AlI2 adsorbed on Al-terminated Ni2Al3(10-11) / rev-vdW-DF2 (remark: some starts fell apart, so it may be short-lived) / nearest-neighbor distance from adsorbate Al to surface Al 2.62 Å / nearest surface Al distance from adsorbate I 2.78 Å / d_max(Al-I) within the adsorbate 2.79 Å
H interstitial near the Ge(001) interface with SiO2, 2.4 Å into the amorphous SiO2 from interface 2, bonded to 1 O at charge +1, bonded to 1 H at charge -1 / HSE06 (remark: one site in one model; one charge is only metastable; the defect moves or rebonds away from this site; this method missed its lab check) / optical (vertical) transition level ε_opt(0→-1) above the valence band edge of Ge 0.26 eV / relaxation energy after the vertical transition from charge 0 to -1 0.40 eV / ΔQ (0/-1) 4.7 amu^½ Å
amorphous In-Ga-O with In:Ga = 3:1, In atom (bonded to 6 O at 2.19 to 2.37 Å), defect-free, quenched sample 6 / HSE06 on r2SCAN geometries (remark: such values missed their lab check, which had only other elements; a learned potential made the glass) / ¹¹⁵In quadrupolar coupling constant C_Q 179 MHz
otherwise clean GaP(110), reaction AsH2* + H* → AsH* + H2(g) (elimination from an adsorbed fragment; the group's H leaves with the other site's H) at two bonded surface atoms (Ga-AsH2 and P-H), 1.25 nm² cell / RPBE//r2SCAN+rVV10 (remark: not checked against measurements; a lower path may exist) / activation energy E_a 1.76 eV / activation barrier for the reverse reaction, starting from the adsorbed products 1.21 eV
surface-hydroxylated m-HfO2(-111) (2.3 OH_t and 2.3 OH_br per nm²), surface O atom (bonded to 3 Hf, and to Si of the adsorbate; 1.0 Å below the adsorbate-free surface's top heavy atom) beside intact adsorbed SiH3Cl, coverage 0.76 per nm² / r2SCAN+rVV10 (remark: partly dissociated, with a bond stretched by over 18%; at best metastable, as a reacted form is lower) / shortest O–Hf bond 2.24 Å / longest O–Hf bond length 2.49 Å / d(O–Si_ads) 1.69 Å
gaseous dimethylamine (HNMe2), N atom (bonded to H and 2 C), isolated molecule / all-electron r2SCAN ΔSCF on r2SCAN+rVV10 geometries / N 1s BE shift from N with 3 bonded H neighbors in NH3 vapor -0.65 eV
amorphous SiO2 with 4.1 F per nm², etch step (*O)SiF3 + HF(g) + HF(g) → *OH + HF(g) + SiF4(g) (HF breaking the last Si-O back bond, with a second HF as the proton's relay; once the site has reacted with 2 HF), at the Si that starts bonded to F at 1.56, F at 1.57, F at 1.57 and O at 1.60 Å, whose 1.60 Å bond breaks, 1.45 nm² cell / transition-state theory on rev-vdW-DF2//r2SCAN+rVV10 (remark: r2SCAN+rVV10 missed its lab check on barriers; one patch of a glass that a learned potential made; one site of one small amorphous model; the surface is metastable, as it has a lower form) / log10 of the elementary-step rate constant in s⁻¹ from the adsorbed state at T = 25 °C -8.2 / log10 of the elementary-step rate constant in s⁻¹ from the adsorbed state at T = 250 °C -0.2 / log10 of the elementary-step rate constant in s⁻¹ from the adsorbed state at T = 600 °C 4.1
La-segregated Mo(001)/TiN(001) coincidence interface, substituting on the most compressed Mo site, one solute atom per 0.79 nm², matched at 8:9 surface cells, rotated by 45°, TiN strained by -0.7% and -0.7% / r²SCAN (remark: not checked against measurements; an idealized interface, with no sites tried inside the TiN) / segregation energy relative to a substitutional site in bulk Mo (negative = favorable segregation) -1.10 eV
reaction of HF with AlCl2(H2O)–NHAl(OH)2(H2O) (model compound for AlN) that cleaves the Al–N linkage in aqueous solution, 3 further explicit waters, etchant at 1 mol/L, a path on which the metal first binds the new group / PBE0-D3(BJ)/SMD//B3LYP-D4 (remark: this method missed its lab check; the change with temperature is unreliable; the metal has fewer neighbors than in many solids, so may react far more easily than its film; the metal may hold too few waters; ωB97M-V's barriers on metals are below measured ones; forms with a further bridge, which can be much lower, were left out) / per-bond log10 TST rate (rate in s⁻¹) for 1 M etchant at T = 80 °C 5.6
product complex for the gas-phase ligand-exchange reaction W(CH3)6 + AlH3 → WH(CH3)5 + AlH2(CH3), singlet / PW6B95-D3(BJ)//ωB97X-D3(BJ) (remark: not checked against measurements) / H(298 K) − ΣH(free reactants, 298 K) -184.1 kJ mol⁻¹
cleavage by HF in water of the Si-O bond linking Si(CH2CH2CF3)(CH3)2 and OSiH3 in a cluster model of a silylated oxide or low-k film, 3 further explicit waters, etchant at 1 mol/L, associative path / ωB97M-V/SMD//B3LYP-D4 (remark: this method missed its lab check) / Gibbs free energy barrier at 25 °C (largest rise from the reactants or any preceding minimum) 106.1 kJ mol⁻¹ / per-bond log10 TST rate (rate in s⁻¹) for 1 M etchant at T = 25 °C -5.8 / log_10 of the per-bond second-order Eyring rate constant (M⁻¹ s⁻¹) at 25 °C in the dilute limit -5.8
bilayer GaSe-type In2SSe, AbbA BccB stacking, top layer flipped relative to the bottom one so that S faces S, top layer S-In-In-Se from the bottom, sites lettered from the bottom, anions in capitals / rev-vdW-DF2 with spin-orbit coupling (remark: not checked against measurements) / ΔV (electrostatic potential averaged over atomic sites, top layer − bottom layer) 28.3 mV
zincblende indium phosphide (F-43m), substitutional Pd impurity at the In site, net spin 3 μB at charge 0 and 2 μB at charge -1 / HISS (remark: the spin is unsure; such values missed their lab check) / Franck–Condon shift d_FC in charge state 0, from the geometry of charge state -1 0.18 eV / Huang–Rhys factor S for relaxation in charge state 0 from the geometry of charge state -1 12 / effective phonon energy at charge 0, 0/-1 configuration coordinate 14 meV / Franck–Condon shift d_FC in charge state -1, from the geometry of charge state 0 0.19 eV / Huang–Rhys factor S for relaxation in charge state -1 from the geometry of charge state 0 12 / effective phonon energy at charge -1, 0/-1 configuration coordinate 14 meV
bixbyite dysprosium oxide, Ti interstitial / DD-RSH-CAM (remark: a lower state may be missing; less sure for a partly filled d or f shell; the host's gap may be too wide; this method missed its lab check) / (4+/3+) thermodynamic transition level above the valence band edge 3.14 eV / (4+/3+) thermodynamic transition level below the conduction band edge 3.59 eV / (3+/2+) thermodynamic transition level above the valence band edge 3.86 eV / (3+/2+) thermodynamic transition level below the conduction band edge 2.86 eV / (2+/+) thermodynamic transition level above the valence band edge 5.24 eV / (2+/+) thermodynamic transition level below the conduction band edge 1.49 eV
4H-SiC (P63mc), Mg on Si's site next to Si on C's site, on the hexagonal site of Si and the quasi-cubic site of C, net spin 1 μB at charge +1 and 0 μB at charge 0, in a metastable form at charge 0 / HSE06 + one-dimensional multiphonon theory (remark: it has rearranged away from the named sites; one charge is never the lowest (negative U); other routes probably dominate; such values missed their lab check badly, and real capture can be far faster) / direct non-radiative multiphonon capture cross-section for electrons at 300 K, defect initially in charge state +1 1.1e-22 cm² / direct non-radiative multiphonon capture cross-section for electrons at 150 K, defect initially in charge state +1 2.4e-23 cm² / direct non-radiative multiphonon capture cross-section for electrons at 450 K, defect initially in charge state +1 5.1e-22 cm² / C_n (300 K, direct multiphonon capture, defect charge q = +1 before capture) 2.1e-15 cm³/s / thermal activation energy of σ_n near 300 K, electron capture at q = +1 0.08 eV
gaseous ZnCl2(CO), name: carbonyldichlorozinc / binary-encounter-Bethe (BEB) theory on G0W0 levels//ωB97X-D3(BJ) (remark: not checked against measurements) / electron impact energy at maximum σ_ion 80 eV
gas-phase ion-pair formation e⁻ + Mn(OH)(Me-amd) → Mn(OH)⁺ + Me-amd⁻ + e⁻, Me-amd: N,N'-dimethylacetamidinato / r2SCAN-D4//ωB97X-D3(BJ) (remark: not checked against measurements) / thermodynamic threshold energy at 0 K 9.58 eV
the aqueous cleavage of the Si-O bond of SiF3-OSiH3 (a cluster model of SiO2) by water, 2 further explicit waters, in pure water, associative path / DLPNO-CCSD(T)/CBS//B3LYP-D4 plus ωB97M-V/SMD solvation (remark: this method missed its lab check) / Gibbs free energy barrier at 25 °C (largest rise from the reactants or any preceding minimum) 42.5 kJ mol⁻¹ / decadic logarithm of the Eyring–Polanyi rate per bond in s⁻¹ at 25 °C in neat water 5.3
gaseous CoCl2(C2H4), name: dichloro(ethylene)cobalt / binary-encounter-Bethe (BEB) theory on G0W0 levels//ωB97X-D3(BJ) (remark: not checked against measurements) / σ_ion (total, electron impact, 12 eV) 0.388 Å² / σ_ion (total, electron impact, 15 eV) 2.14 Å² / σ_ion (total, electron impact, 20 eV) 5.24 Å² / σ_ion (total, electron impact, 30 eV) 9.81 Å² / σ_ion (total, electron impact, 50 eV) 13.8 Å² / σ_ion (total, electron impact, 70 eV) 14.8 Å²
rutile-phase TiO2 containing 1 W in place of Ti and 2 N in place of O per 16 formula units, lowest arrangement found, stress-free, space group Fmm2 / r2SCAN+rVV10 (remark: not checked against measurements) / fraction of O character at the top of the valence band 0.77 / fraction of N character at the top of the valence band 0.14 / fraction of Ti character at the top of the valence band 0.05 / fractional contribution of titanium to the conduction band edge 0.94 / fractional contribution of oxygen to the conduction band edge 0.05
loss of one F atom from adsorbed RhF6 to the Rh(111) surface, leaving RhF5* and F*, at an oxygen precoverage of 9.9 atoms per nm², 1.01 nm² cell / harmonic transition-state theory on RPBE//rev-vdW-DF2 (remark: the layer rearranges into a higher form than its reference, and a lower one may exist; the barrier may be too high, as the path starts above the reactants' lowest state; the search may have missed a lower arrangement of the layer; no saddle was found on the path; may be too fast, as any rise to the separated fragments isn't counted) / log10 k_fwd (s⁻¹) at 200 °C -3.2 / log10 k_fwd (s⁻¹) at 300 °C -0.2 / log10 k_fwd (s⁻¹) at 400 °C 2.0
monoclinic zirconia (P2_1/c), defect pair of a substitutional Y impurity at the Zr site and a substitutional Ga impurity at the Zr site, charge -2, atom: Ga with 6 O at 1.91 to 2.18 Å, part of the defect / HSE06 ΔSCF on r2SCAN geometries (remark: such values missed their lab check, which had only other elements) / Ga 2p BE shift referenced to the gallium-on-zirconium defect with charge -1 -0.28 eV
a-InGaZnO (In:Ga:Zn = 3:2:1), O atom (bonded to 3 In at 2.06 to 2.23 Å), defect-free, quenched sample 8 / r²SCAN (remark: such values missed their lab check; a learned potential made the glass) / oxygen-17 quadrupolar coupling C_Q 5.85 MHz / electric field gradient asymmetry parameter 0.18
a-InGaZnO (In:Ga:Zn = 2:1:1), Zn atom (with a share of the trapped electrons; neighbours O at 1.93, 1.94 and 2.04 Å; nearest metal Zn at 2.83 Å; 1.55 Å from the defect) at an O vacancy (charge 0; the missing O was bonded to 3 In and 1 Zn; nearest metals Zn at 1.5 Å, In at 2.1 Å, In at 2.1 Å, In at 2.6 Å and In at 3.5 Å) / HSE06 ΔSCF on r2SCAN geometries (remark: not checked against measurements; a learned potential made the glass; it may ionize in a larger cell) / Zn 2p XPS binding energy shift vs. the mean over Zn atoms in the defect-free film -0.42 eV